compound & symmetry & system & method & remark & result \\
\hline
In5GaAs3Sb3 & P3m1 & neutral In interstitial, 36-atom cell, from the pure elements & SevenNet-l3i5+D3(BJ) (machine-learned potential) & - & formation energy E$_{f}$ 1.5 eV \\
NbTaVW & #216 & (110) facet, t$_{film}$ = 11.2 Å & HISS+SOC & - & density of states N(E) averaged over approximately E$_{F}$ ± 0.2 eV 0.817 states/eV per atom \\
Pt3AgCu2Al2 & Pmmm & neutral Al vacancy, 32-atom cell, from the pure elements & PBEsol & - & formation energy E$_{f}$ 2.3 eV \\
Al$_{2}$Li$_{2}$SeTe$_{3}$ & #5 & - & AM05 & - & ΔE$_{f}$ -0.7 eV atom⁻¹ \\
LuPb$_{2}$ & #139 & (100) facet, t$_{film}$ = 11.5 Å & PBEsol & - & work function Φ 3.6 eV \\
CuNiRu & #44 & (010) facet, t$_{film}$ = 9.0 Å & PBEsol & - & magnetization M 0.3 μ_B/atom \\
AgGaTe2 & P21/c & (010) surface, 4.1 Å film & SOGGA & - & ionisation energy 5.4 eV \\
Cd$_{4}$HgS$_{4}$Te & #44 & - & PBEsol & - & Debye temperature derived from elastic moduli 188.9 K \\
chalcopyrite zinc silicon phosphide & #122 & In$_{Si}$ center, 1 out of 8 & r2SCAN & - & cell parameter a 5.384 Å; lattice parameter c 10.67 Å; average distance from the impurity site to the 4 nearest atoms 2.495 Å; per-atom volume change ΔV/V$_{0}$ 2.194 % \\
MgAuZn2 & I4/mmm & Cd substituting for Zn, 1 in 16 & r2SCAN & doubtful & density of states N(E) averaged over approximately E$_{F}$ ± 0.4 eV 0.227 states/eV per atom \\
YAu2Al4Si & P4/nmm & neutral Si-on-Au antisite (5-fold site), 32-atom cell, from the pure elements & HSE06 & doubtful: it includes the strain energy of another functional's geometry & formation energy E$_{f}$ 2.4 eV \\
Ag$_{3}$AuLa$_{2}$Y$_{6}$ & #107 & - & PBEsol & - & ΔE$_{f}$ -0.3 eV atom⁻¹ \\
MgRu$_{2}$Sc$_{3}$ & #123 & Ir$_{Ru}$ center, 1 out of 8 & r2SCAN & - & density of states N(E) averaged over approximately E$_{F}$ ± 0.4 eV 0.492 states/eV per atom \\
CoGaZr$_{4}$ & #124 & (101) facet, t$_{film}$ = 8.3 Å & vdW-DF3-opt1 & - & work function Φ 3.8 eV \\
MnNiCu2 & I4/mmm & (100) surface, 5.3 Å film & HSE06 & doubtful: it includes the strain energy of another functional's geometry & surface energy per unit area 1.5 J/m^2 \\
Al$_{5}$V & - & thin (10-10)-oriented layer, film thickness ca. 13 Å, Miller–Bravais indices {11-20} in the hexagonal parent, In substitution at the outermost Al positions & PBEsol & - & density of states N(E) averaged over approximately E$_{F}$ ± 0.2 eV 0.598 states/eV per atom; degree of spin polarisation around E$_{F}$ -2.53 %; largest local spin magnetic moment μ$_{spin}$ 2.108 μ_B \\
Ga2S2Te & I41md & As substituting for S, 1 in 12 & HSE06 & doubtful & total magnetization of the cell 0.000 μ_B; largest local spin magnetic moment μ$_{spin}$ 0.000 μ_B \\
CFe$_{2}$Ga$_{2}$Y & #123 & V$_{C}^{0}$ center, 24 atoms per supercell, pure elements as reference & MACE-MPA-0 (machine-learned potential) & - & formation energy E$_{f}$ 0.4 eV \\
AsCuNaRb & #11 & - & r2SCAN & - & arithmetic mean of the Voigt and Reuss shear moduli 9.86 GPa; Hill Young's modulus E$_{H}$ 24.82 GPa; ν$_{H}$ 0.259; longitudinal sound velocity v$_{l}$ (polycrystalline) 2.858 km/s; polycrystalline shear wave velocity 1.630 km/s; Debye temperature derived from elastic moduli 178.4 K \\
hexagonal vanadium diboride & - & N$_{i}^{0}$ center, cell size N$_{atoms}$ = 24 & r2SCAN & - & density of states N(E) averaged over approximately E$_{F}$ ± 0.4 eV 0.377 states/eV per atom \\
Ir4Zn3Si & I4/mmm & neutral Ir-on-Zn antisite (14-fold site), 32-atom cell, from the pure elements & PBEsol & doubtful & formation energy E$_{f}$ 1.7 eV \\
MnCu2Zn6 & C2/m & - & PET-OMat-S (machine-learned potential) & not the ground state & atomic volume 14 Å^3/atom \\
cuprous chromite & #63 & Cd$_{Cu}$ center, 1 out of 8 & PBEsol & - & cell parameter a 2.948 Å; b 4.897 Å; lattice parameter c 11.74 Å; average distance from the impurity site to the 2 nearest atoms 2.120 Å; per-atom volume change ΔV/V$_{0}$ 1.312 % \\
Au$_{3}$Ca$_{2}$Y$_{2}$ & #166 & (0001) facet, t$_{film}$ = 16.3 Å & LDA & - & work function Φ 2.2 eV \\